Computed values

GGA-PBEsol gives the BaCaCdPAs (100) surface (space group Cmc21) (film 4.4 angstroms in thickness) an ionisation energy of 2.56 eV.
GGA-PBEsol predicts that the BaLa3 (10-10) surface (space group R-3m) (film 10.8 angstroms in thickness) has an E_vac − EF of 2.74 eV.
HSE gives Ge-site N in GeSi5 (space group Pmn21) (on 1 of 4 sublattice sites) a calculated HOMO-LUMO energy gap ΔEHL of 0.000 eV.
HSE predicts that ordered Hf0.5Ti1.5Cu (space group P4mm) has a calculated E_gap of 0.00 eV.
GGA-PBEsol gives LiSrBi (space group P4/nmm) an E_form of -0.86 eV per atom.
HSE06+D3(BJ) predicts that Te-site Sn in 1T-HfTe2 (on 1 of 18 sublattice sites) has a DOS near EF (about ±0.4 eV) of 0.245 states/eV per atom.
GGA-PBEsol predicts that a (001) film of MnAl2Ge (about 8 Å thick (on the ordered crystal's own axes), with In for the outermost Al) has a mean nearest-neighbour distance of 2.585 Å, an out-of-plane distance between the outermost atoms of 8.203 Å and a substituent–host nearest-neighbor distance in the film of 3.012 Å.
PET-OMAD-S (machine-learned potential) gives Ge substituting for In (site 3 of 4) in In7P6As (space group Imm2) (1 in 14) a substitutional energy of 0.54 eV.
GGA-PBEsol gives Cu4MnTeSe3 (space group Cm) a volume of 19.5 Å^3/atom.
optB86b-vdW gives Ru5Co7 (space group P3m1) (remark: doubtful: it includes the strain energy of another functional's geometry) an E_form of 0.12 eV per atom.
HSE predicts that O-site Se (site 2 of 4) in Ga2GeO5 (space group Pnnm) (on 1 of 20 sublattice sites) has a calculated max. energy gap near EF of 3.205 eV and a calculated HOMO-LUMO energy gap ΔEHL of 3.205 eV.
r²SCAN gives SrPtCuGa2 (space group P4/nmm) an E_form of -0.65 eV per atom.
rev-vdW-DF2 gives the ordered AlP0.8Sb0.2 (100) surface (space group I-4) (film 17.7 angstroms in thickness) (remark: doubtful: it includes the strain energy of another functional's geometry) a surface energy per unit area of 1.47 J/m2.
GGA-PBEsol gives Hf3Te (space group I-4) a DOS near EF (about ±0.4 eV) of 0.675 states/eV per atom.
rigid-ion Morse (force field) predicts that SnSi3O8 (space group Immm) has a highest zone-center phonon frequency of the computed cell of 1051 1/cm.
HSE predicts that the BaCoSi2 (100) surface (space group Pmmn) (film 7.7 angstroms in thickness) has an E_vac − EF of 2.94 eV.
GGA-PBEsol gives Rh4Ni3Sn (space group I4/mmm) (remark: doubtful) a net spin moment of 0.18 Bohr magnetons per atom.
r²SCAN gives Ni substituting for Pt (next to 3 Co, 3 Cu and 6 Pt) in Co2Pt2Cu3 (space group R3m) (12.5% Ni) an a-axis lattice constant of 2.622 Å, a length of lattice vector c of 44.43 Å, an average nearest-neighbor distance at the 12-coordinate dopant site of 2.610 Å and a relative variation of the volume per atom of -1.690 %.
HSE gives N-site C in HfZr2N (space group R-3m) (on 1 of 7 sublattice sites) (remark: doubtful: it includes the strain energy of another functional's geometry) a substitutional energy of 1.66 eV.
GGA-PBEsol predicts that the Ag4Al (110) surface (space group I4/m) (film 4.5 angstroms in thickness) (remark: doubtful) has a DOS near EF (about ±0.2 eV) of 0.333 states/eV per atom.
GGA-PBEsol gives a neutral C interstitial in Zr2FeSi2 (space group C2/m) (30-atom simulation cell, with respect to the elemental phases) a formation energy E_f of 0.76 eV.
vdW-DF gives a neutral Se interstitial in ZrSe2Br2 (space group C2/m) (30-atom simulation cell, with respect to the elemental phases) (remark: doubtful: it includes the strain energy of another functional's geometry) a formation energy E_f of 1.61 eV.
GGA-PBEsol gives a neutral Ta vacancy in TaGe2 (space group P3212) (27-atom simulation cell, Ge-rich chemical potentials) a formation energy E_f of 1.38 eV.
GGA-PBEsol predicts that the Ni8Cu3 (100) surface (space group C2/m) (film 7.5 angstroms in thickness) has a mean nearest-neighbour distance of 2.399 Å, a film thickness (nucleus to nucleus) of 7.046 Å and a minimum nearest-neighbour distance of 2.373 Å.